Calculated properties

According to r²SCAN+rVV10, C<sub>15</sub>H<sub>18</sub>N<sub>2</sub> (space group P-1, triclinic) has a bulk modulus of 11 GPa.

At the r²SCAN level, CoMn<sub>2</sub>Sb (space group Imm2, orthorhombic) shows an electric field gradient V<sub>zz</sub> at Co of 1.80 ×10²¹ V/m², an asymmetry parameter of the electric field gradient at Co of 0.16, a modulus of the cobalt nuclear quadrupole coupling e²Qq/h of 18.3 MHz, a highest nuclear quadrupole resonance frequency of cobalt of 3.91 MHz, an electric field gradient V<sub>zz</sub> at Sb of 10.4 ×10²¹ V/m² and an asymmetry parameter of the electric field gradient at Sb of 0.08.

At the r²SCAN level, Ni<sub>2</sub>ThGe<sub>2</sub> (space group I4/mmm, tetragonal) shows an ω<sub>p</sub> of 4.85 eV, a v<sub>F</sub>,rms of 5.55 ×10⁵ m/s, a ρ·λ of 12.1 ×10⁻¹⁶ Ω m², a plasma frequency along the direction where it is lowest of 4.26 eV, a Drude plasma energy (maximum over directions) of 5.86 eV and a best-axis ρλ of 9.05 ×10⁻¹⁶ Ω m².

At the r²SCAN level, RuLaB<sub>4</sub> (space group Pbam, orthorhombic) shows a La 5d partial density of states at the Fermi level per eV per La atom of 0.084, a La 4f partial density of states at the Fermi level per eV per La atom of 0.028, a Ru 4d partial density of states at the Fermi level per eV per Ru atom of 0.35 and a B 2p partial density of states at the Fermi level per eV per B atom of 0.058.

According to r²SCAN, Tm2OsB6 (space group Pbam) has a NN B–B separation of 1.72 angstrom, a shortest Os–B bond length of 2.32 angstrom and a shortest Tm–B bond length of 2.56 angstrom.

At the r²SCAN level, Mg2Pd4Cu3 (space group C2/m) shows a modulus of rigidity (G) of 44.7 GPa, an elastic modulus of 121 GPa, a Poisson's ratio of 0.35, a crystal density of 8.70 g/cm3, a bulk modulus −V(∂P/∂V) of 135 GPa and a universal elastic anisotropy index of 1.8.

According to r²SCAN, SnTiSe (space group P4/nmm, tetragonal) has a (ρλ)_max (worst transport axis) of 386 ×10⁻¹⁶ Ω m² and a spin polarisation of the current of -45 %.

According to r²SCAN, Al<sub>2</sub>TiGe (space group I4/mmm, tetragonal) has an electric field gradient V<sub>zz</sub> at Ti of -4.03 ×10²¹ V/m², an asymmetry parameter of the electric field gradient at Ti of 0.00, a modulus of the titanium nuclear quadrupole coupling e²Qq/h of 24.0 MHz, a highest nuclear quadrupole resonance frequency of titanium of 5.15 MHz, an electric field gradient V<sub>zz</sub> at Al of 0.55 ×10²¹ V/m² and an asymmetry parameter of the electric field gradient at Al of 0.00.